Computed values

## LiCu3O2 (space group Ibam)
PBE results
magnetic moment per atom: 0.00 Bohr magnetons per atom

## K2BaAs2 (space group P42/mnm)
r2SCAN+rVV10 results
mass per unit volume: 3.63 g/cm^3
energy above the convex hull of competing phases: 95 meV per atom
energy of cohesion: 2.80 eV per atom

## cubic perovskite KUO3
r2SCAN results
formation energy: -3.20 eV per atom
lab value: formation enthalpy = -1522.9 kJ/mol (powder, 298.15 K, solution calorimetry)

## Bi2CuS2Cl3 (space group C2/m)
vdW-DF3-opt2 results
cell volume per atom: 22.2 Å³/atom

## ZnRu2O4 (space group Fd-3m)
r2SCAN results
cell volume per atom: 11.0 Å³/atom

## KMg4P3 (space group R-3m)
r2SCAN results
magnetic moment per atom: 0.00 Bohr magnetons per atom

## MnRhPdAs (space group P4/nmm)
r2SCAN results
magnetic moment per atom: 1.07 Bohr magnetons per atom

## Mn3Ga2O8 (space group C2/m)
r2SCAN results
formation energy: -2.05 eV per atom